Computed values

the reaction Rh(C2H4)2(acac)* → Rh(C2H4)(acac)* + C2H4* on Rh(211) precovered with 4.5 Si per nm², 1.78 nm² cell, acac: acetylacetonate by harmonic transition-state theory on rev-vdW-DF2 (remark: this method missed its lab check on clean surfaces' barriers; may be too fast, as any rise to the separated fragments isn't counted) -> log10 of the forward rate constant in s⁻¹ (200 °C) 5.4, log10 of the forward rate constant in s⁻¹ (300 °C) 6.8, log10 of the forward rate constant in s⁻¹ (400 °C) 7.7, log10 of the reaction probability per collision from the gas (300 °C) 0.0
m-ZrO₂, (Sr_Zr + Cl_O) complex, lowest-energy configuration for each charge state by DFT (r2SCAN) (remark: not checked against measurements) -> lowest principal value of the elastic dipole (positive if it expands the crystal) (charge -1, Fermi level at the valence band top) 8.9 eV, middle principal value of the elastic dipole (positive if it expands the crystal) (charge -1, Fermi level at the valence band top) 22.9 eV, highest principal value of the elastic dipole (positive if it expands the crystal) (charge -1, Fermi level at the valence band top) 37.5 eV
ZnSnO₃ in the amorphous state, reaction Zn-O + H2O → Zn-OH + H-O of one molecule with one Zn-O bond, at a single typical bond 2.06 Å long, where the attacked zinc has 4 Zn–O bonds and the leaving oxygen has 3 O–Zn and 1 O–Sn bonds, the reacting one at 86°, 109° and 118° to the others by transition-state theory on r2SCAN+rVV10 (remark: not checked against measurements; a learned potential made the glass; other bonds change too; may be several orders of magnitude too high; the search is unsure in glasses with a metal; no tunnelling or back reaction) -> log10 of the rate per bond in s⁻¹ (in equilibrium with the gas at 1 bar, 25 °C) -12.0
β-Si3N4(0001) with 6.0 NH2 and 6.0 NH per nm², reaction N-H* + Zr(OMe)4 → N-Zr(OMe)3* + MeOH (first ligand exchange), 1.50 nm² cell by r2SCAN+rVV10 -> highest occupied level of the slab (after the step, with any gaseous product gone, relative to vacuum) -4.18 eV, lowest unoccupied level of the slab (after the step, with any gaseous product gone, relative to vacuum) -0.57 eV, change in the cell's outward dipole (after the step, with any gaseous product gone, from the surface before the step) 0.05 e Å
4H-SiC in P63mc, Sc on Si's site next to interstitial O, 4H polytype, charge 0, spin 1/2, on the quasi-cubic site of Si, about Cs symmetry, nucleus: Si with 4 C at 1.83 to 1.88 Å, 1.83 Å from the atom with the most spin, mean of 2 alike by r2SCAN on HSE06 geometries -> net spin on the atom (in its Voronoi cell) 0.001 electrons
amorphous oxide with a metal composition of In:Ga:Zn = 4:1:1, In atom (bonded to 6 O at 2.12 to 2.29 Å), defect-free, melt-quenched sample 7 by r2SCAN with semicore states (remark: such values missed their lab check, which had only other elements; a learned potential made the glass) -> quadrupole coupling C_Q of ¹¹⁵In -195 MHz
bare AlN (101̄0) substrate, C atom (bonded to H, 2 C and Ru; one of 7 alike) of intact adsorbed Ru(EtCp)2, 0.59 nm⁻² coverage by HSE06 ΔSCF on r2SCAN+rVV10 geometries (remark: not checked against measurements; partly dissociated, with a bond stretched by over 18%) -> core-level C 1s binding-energy shift (relative to C bonded to H, 2 C and Ru in gaseous Ru(EtCp)2, a mean over 7 such atoms) -0.50 eV
4H-SiC (P63mc) with In on 0.781% of the C sites (3.8×10²⁰ cm⁻³), periodic array of neutral dopants, site beside 4 Si (hexagonal), at the undoped r2SCAN lattice, site symmetry 3m, no spin-orbit coupling by LAK on r2SCAN geometries (remark: not checked against measurements; another form is close in energy, and other methods may prefer it) -> calculated mean energy of the majority-spin In p level in the gap (above the valence band edge) 1.25 eV, calculated bottom of the majority-spin In p level in the gap (above the valence band edge) 1.11 eV, calculated top of the majority-spin In p level in the gap (above the valence band edge) 1.52 eV, filling of the majority-spin In p level in the gap 100 %, share on In of the majority-spin In p level in the gap 32 %
H/Ge(111) at a coverage of one H on every top-layer Ge atom, etch step (*Ge)SiH2(OH) + HCl(g) → *GeH + SiH2Cl(OH)(g) (HCl breaking the last Si-Ge back bond), computational cell spanning 1.25 nm² in the surface plane by HSE06-D3(BJ)//r2SCAN+rVV10 with a CCSD(T) cluster correction (remark: r2SCAN+rVV10 missed its lab check on barriers) -> activation barrier (from the adsorbed state) 1.62 eV, transition-state energy (relative to the separated reactants) 1.33 eV, reverse barrier (from the adsorbed products) 2.17 eV
initially bare rutile GeO2(110), after adsorbing 8.4 HBr per nm², 1.07 nm² cell by r2SCAN+rVV10 (remark: a rebuilt layer, which a real surface needn't reach; sensitive to the slab's thickness) -> highest occupied level of the slab's upper half (relative to vacuum) -7.07 eV, lowest unoccupied level of the slab's upper half (relative to vacuum) -3.92 eV
Ge-for-Cu substitution in amorphous Cu₅₀Zr₅₀, averaged over the different sites by DFT (r2SCAN) (remark: not checked against measurements; a learned potential made the glass; some hops end in hardly any well; only 2 sites gave a value; sites were chosen for an easy hop of the host's atom) -> barrier to hop into a neighbouring Cu vacancy 0.21 eV
P42/nmc-phase ZrO₂ with 12.5% Y and 6.25% Si cation substitution, compensated by vacancies on 3.12% of the O sites, fully relaxed, single Zr₂₆Y₄Si₂O₆₂ SQS by DFT (PBEsol) (remark: not checked against measurements; the tetragonal cell is distorted, and is tetragonal only on average) -> mean optical permittivity 5.22
zinc-blende AlAs, (V_As + Be_Al) complex, charge state +2, C_3v symmetry by DFT (r2SCAN) -> mean distance from Be to 3 As neighbours (for the defect's Be, 64-site cell, one k-point) 2.214 Å, net spin moment 0 μB
amorphous In-Zn-O with In:Zn = 1:2, O atom (bonded to 1 In and 2 Zn; to 2 In and 2 Zn without the defect; 1.78 Å from the defect) at an O vacancy holding two H (charge +2; as one H on metal and a hydroxyl; the missing O was bonded to 2 In and 1 Zn; nearest metals Zn at 1.9 Å, In at 2.0 Å, In at 2.0 Å, In at 3.2 Å and Zn at 3.9 Å) by HSE06 on r2SCAN geometries (remark: such values missed their lab check; a learned potential made the glass) -> quadrupole coupling C_Q of ¹⁷O 4.68 MHz
Bi diffusion along the coincidence interface of Cu(111) with bcc Ta(110), matched at 14:10 surface cells, rotated by 10.2°, Ta strained by 3.1% and -2.7% by DFT (r2SCAN) (remark: this method missed its lab check; an idealized interface) -> segregation energy from its most stable site in bulk Cu (negative if bound) -0.65 eV
silicon-doped tetragonal Hf₀.₅Zr₀.₅O₂ (P42/nmc) with 3.12% of cation sites taken by Si and 3.12% of O sites empty without charge compensation, fully relaxed, single Zr₁₆Hf₁₅SiO₆₂ SQS by r2SCAN+rVV10 (remark: this method missed its lab check) -> energy relative to the polar Pca21 phase 18.3 meV per formula unit
electron ionization of gaseous FeBr(CO)₃ with neutral loss of FeBr(CO)₂ to leave CO⁺ and 2 free electrons by CCSD(T)//ωB97X-D3(BJ) (remark: not checked against measurements; some of this molecule's thresholds have a large triples correction; a ground state's spin is unsure) -> thermochemical threshold energy at 0 K 15.03 eV
amorphous In-Zn-O with In:Zn = 2:1, In atom (bonded to 5 O; 3.96 Å from the defect) at interstitial H (charge -1; as a hydroxyl; nearest metals Zn at 2.3 Å, In at 2.5 Å, In at 2.7 Å, In at 2.8 Å and In at 2.9 Å) by HSE06 on r2SCAN geometries (remark: such values missed their lab check, which had only other elements; a learned potential made the glass; it may ionize in a larger cell; metals trap two of the electrons, and in HSE06 such forms are almost never as stable as charge +1) -> quadrupole coupling C_Q of ¹¹⁵In -152 MHz
dissociation of adsorbed SiH₂Cl₂ into adsorbed SiHCl₂ and adsorbed H on Si-terminated MnP-type RhSi(011) (axes b < a < c) precovered with 12.6 Si atoms/nm², 1.58 nm² of surface per periodic cell by harmonic transition-state theory on RPBE//rev-vdW-DF2 (remark: the search may have missed a lower arrangement of the layer; the reactant is unbound in this method, so this means little) -> log10 of the forward rate constant in s⁻¹ (200 °C) 5.5, log10 of the forward rate constant in s⁻¹ (300 °C) 6.5, log10 of the forward rate constant in s⁻¹ (400 °C) 7.2
Pca2₁ Hf₀.₅Zr₀.₅O₂ with 6.25% Mg on cation sites, compensated by vacancies on 3.12% of O sites, (001) film, +2% biaxial strain, Hf₁₅Zr₁₅Mg₂O₆₂ SQS cell, homogeneous polarization switching via Pbcm with O crossing the cation planes by DFT (PBEsol) (remark: not checked against measurements) -> switching barrier 153.4 meV per formula unit, energy of the reversed state relative to the start, with the dopants left in place 17.8 meV per formula unit, spontaneous polarization (half the charge switched along c) 69.8 μC/cm²
metal-insulator-metal stack (amorphous Al₂O₃, W(110) electrodes, O excess of 6.2 atoms/nm²), W on Al's site (2.4 Å into the amorphous Al2O3 from the electrode's outer plane; nearest its centre are W at 0.0 Å, O at 1.9 Å and O at 1.9 Å) in a stack by PBEsol on r2SCAN geometries (remark: atoms' shifts narrowly missed their lab check; one small model of the interface; the stack has a lower, rebuilt form; includes a wider rearrangement of the stack) -> initial-state Al 2p binding-energy shift caused by the defect (one atom 3.4 Å from the defect's centre, the higher in value of 2 sorts there) -0.04 eV, initial-state O 1s binding-energy shift caused by the defect (one atom 3.5 Å from the defect's centre, the lower in value of 2 sorts there) -0.32 eV, initial-state O 1s binding-energy shift caused by the defect (one atom 3.5 Å from the defect's centre, the higher in value of 2 sorts there) 0.65 eV, initial-state Al 2p binding-energy shift caused by the defect (one atom 3.5 Å from the defect's centre) -0.18 eV
the product complex of the gas-phase protolysis Sc(Me-amd)Cp2 + CH3OH → Sc(CH3O)Cp2 + HMe-amd, singlet; HMe-amd: N,N'-dimethylacetamidine, Me-amd: N,N'-dimethylacetamidinate by PBE0-D3(BJ)//ωB97X-D3(BJ) (remark: not checked against measurements) -> enthalpy at 298 K relative to the separated reactants -82.6 kJ/mol
oxidative reaction of H₂SO₅ with the Si–H bond of the silicon model cluster Si(SiH₃)F₂–H in aqueous medium, stepwise oxidation by 1 molar preassociated etchant with 3 added explicit waters by ωB97M-V/SMD//B3LYP-D4 (remark: this method missed its lab check; in ωB97M-V/SMD it lies below a neighboring minimum, so is no barrier from that side) -> Gibbs energy of the first transition state relative to the separated reactants (Si-O forms and H transfer, 25 °C) 54.1 kJ/mol
diamond(111) bearing one H atom on each of its top C atoms, etch step (*C)3CH + H(g) → (*C)2CH2 + *C• (H• breaking the C-C back bond), computational cell spanning 0.88 nm² in the surface plane by r2SCAN+rVV10 (remark: its k-points omit Γ, so the gap may be too wide) -> highest occupied level of the slab (before the step, relative to vacuum) -3.98 eV, lowest unoccupied level of the slab (before the step, relative to vacuum) -0.59 eV
HfZrO4 in Pc, Ta on Hf's site, net spin 2 μB at charge -1 and 1 μB at charge -2 by DFT (r2SCAN) (remark: one charge is never the lowest (negative U); such values missed their lab check) -> relaxation energy (charge -1, from the geometry of charge -2) 1.53 eV, Huang Rhys factor (charge -1, from the geometry of charge -2) 61, effective phonon energy (charge -1, along the -1/-2 configuration coordinate) 22 meV, effective phonon energy (charge -2, along the -1/-2 configuration coordinate) 21 meV
cleavage of Ge–O in Ge(GeH₃)(OH)₂–OGeH₃ by OH⁻ (aq.), native Ge oxide cluster model, 3 additional explicit water molecules, 1 M etchant, associative mechanism by PBE0-D3(BJ)/SMD//B3LYP-D4 (remark: this method missed its lab check) -> Gibbs energy of the reactant complex relative to the separated reactants (25 °C) 9.8 kJ/mol, Gibbs energy of the first transition state relative to the separated reactants (Ge-O forms, 25 °C) 36.6 kJ/mol, Gibbs energy of the intermediate relative to the separated reactants (adduct, 25 °C) 20.4 kJ/mol, Gibbs energy of the second transition state relative to the separated reactants (Ge-O breaks, 25 °C) 34.1 kJ/mol, Gibbs energy of the product complex relative to the separated reactants (25 °C) 3.1 kJ/mol
SnO₂ in the amorphous state, reaction Sn-O + HCl → Sn-Cl + H-O of one molecule with one Sn-O bond, at a typical 2.22 Å bond making Sn–O–Sn angles of 113° and 139°, target Sn bonded to 7 O, leaving O to 3 Sn by PBE0-D3(BJ) on r2SCAN+rVV10 geometries (remark: a learned potential made the glass) -> calculated gap of the cell at Γ (before the molecule comes) 2.87 eV
Ni(CH2CHCH)Cp adsorbed on Ni/Si-terminated NiSi(010) (axes b < a < c) by r2SCAN+rVV10//rev-vdW-DF2 (remark: the same calculation in rev-vdW-DF2 missed its lab check; an adsorbate's ring lies on the surface, and has nearly left its metal) -> formation energy (against Ni(s), CH4(g) and H2(g)) 7.61 eV
gaseous La(OH)(OEt)2, name: diethoxo(hydroxo)lanthanum by binary-encounter-Bethe (BEB) theory on Hartree-Fock orbitals with an ωB97M-V threshold (remark: not checked against measurements) -> total electron-impact ionization cross section at 70 eV 21.6 Å², total electron-impact ionization cross section at 100 eV 21.4 Å², total electron-impact ionization cross section at 200 eV 17.4 Å², total electron-impact ionization cross section at 500 eV 10.4 Å², total electron-impact ionization cross section at 1000 eV 6.36 Å²
Mo3 Si1 in Pm3̄n, interstitial Cr diffusion by PBEsol on r2SCAN geometries (remark: not checked against measurements) -> migration barrier (in all three dimensions) 0.81 eV, solution energy at the highest saddle (against bulk Cr) 6.64 eV
one bromine atom introduced into the amorphous Ti₃₅Si₂₂N₄₃ structure, avg. over cells, lowest-energy site occupancy 1/2, equilibrium with Br₂ (ideal gas) by RPBE on rescaled r2SCAN geometries (remark: not checked against measurements; a site's energy may be too low, if the glass itself settled; a most stable site has a host atom moved to another place, and a lower one may have been missed; the glass itself settled at a site, which makes this unsure; a learned potential made the glass) -> log10 of the gas pressure in bar (25 °C) -5.2, log10 of the gas pressure in bar (100 °C) -2.3, log10 of the gas pressure in bar (400 °C) 2.8
m-HfO₂(1̄11) fluorinated to 18.3 F atoms/nm², one impact of a neutral 50 eV Ar atom, incident at 75° from the normal, on a line that passes 1.62 Å from F 0.6 Å above the top and 1.93 Å from F 1.8 Å above the top, slab at 0 K, at the moment of the greatest force on the projectile by PBEsol on r2SCAN geometries (remark: not checked against measurements; one trajectory, not a mean) -> potential energy (relative to the slab at rest and the projectile far away) 7.58 eV